Calculated properties

According to r2SCAN meta-GGA, a neutral C vacancy in SnSi₆C (P1) (supercell size: 32 atoms) has a calculated E_LUMO − E_HOMO of 0.098 eV.
At the HSE06 hybrid DFT level, a Te dopant on a S site (next to 1 Cd and 3 Hg) in MgCdHg₆S₈ (P4̄2m) (1 in every 16 substituted) shows a calculated widest band gap in the vicinity of the Fermi level of 0.879 eV and a calculated E_LUMO − E_HOMO of 0.879 eV.
According to BEEF-vdW, a slab cut parallel to the (100) plane of HfMo₂Ga₂ (≈10-Å-thick layer with the outermost Ga substituted by Sn, indices in the ordered crystal's lattice basis) has a calculated bandgap of 0.0 eV.
At the r²SCAN+D3(BJ)-ATM level, O substituting for N (site 4 of 6) in Sc2In3AlN6 (Pmm2) (1 in 12) shows a calculated widest band gap in the vicinity of the Fermi level of 1.457 eV and a calculated E_LUMO − E_HOMO of 0.000 eV.
According to HISS, a neutral Cu vacancy in CaCuO₂ (Cmcm) (supercell size: 32 atoms) has an electronic DOS in a window of about ±0.4 eV centered on the Fermi energy of 0.094 states/eV per atom.
According to MVS, the (0001) surface of Pd2TeSe6 (P-31m) (19.4 Å film) has a work function of 5.4 eV.
According to SOGGA, the Co₅Ga₆(001) surface (Immm) (18.0 Å slab) has an electronic DOS in a window of about ±0.2 eV centered on the Fermi energy of 0.565 states/eV per atom.
According to DFT-LDA, a freestanding sheet of ordered HfS₀.₅Te₁.₅ (C2/m) (1 layer thick) has a work function of 5.0 eV.
According to LDA+U, an Y dopant on a Ti site in ilmenite nickel titanium trioxide (1 in every 8 substituted) (remark: not the ground state) has a M_tot per cell of 15 Bohr magnetons and a largest local magnetic moment (spin contribution) of 1.704 Bohr magnetons.
At the HSE06 hybrid DFT level, B substituting for Ga (site 2 of 3) in Ga3Al3As2Sb4 (P3m1) (1 in 12) shows a calculated widest band gap in the vicinity of the Fermi level of 0.244 eV and a calculated E_LUMO − E_HOMO of 0.244 eV.
At the r2SCAN meta-GGA level, the (10-10) surface of Yb3AuIn3Ge2 (P-62m) (6.3 Å film) shows an average nearest-neighbour interatomic distance of 2.864 Å, a vertical distance between the film's topmost and bottommost nuclei of 5.105 Å and a shortest interatomic distance d_min of 2.753 Å.
According to r2SCAN meta-GGA, an In dopant on a Sn site in K₂TiSnO₆ (P4mm) (1 in every 4 substituted) has an a of 3.742 Å, a c of 11.38 Å, an average nearest-neighbor distance at the 5-coordinate dopant site of 2.092 Å and a relative change in volume per atom of 1.008 %.
At the HSE06 hybrid DFT level, the (10-11) surface of GaGeSb (R-3m) (14.5 Å film) (remark: doubtful: it includes the strain energy of another functional's geometry) shows a surface energy per unit area of 0.7 J/m².
At the MS2 level, AsSeCl (P2₁/m) shows a directional harmonic mean hole mass ⟨1/mh*⟩⁻¹ of 1.072 m₀.
According to HSE06 hybrid DFT, an Au dopant on a Ta site in TaCr₂ (Fd3̄m) (1 in every 8 substituted) has a substitution energy E_sub of 1.2 eV.
According to HISS, the (010) surface of Ba2CN2I2 (C2/m) (11.9 Å film) (remark: doubtful: the cells may differ in a second way, such as a distortion that only some of them made, so their differences needn't come from the stated change) has a calculated bandgap of 4.6 eV.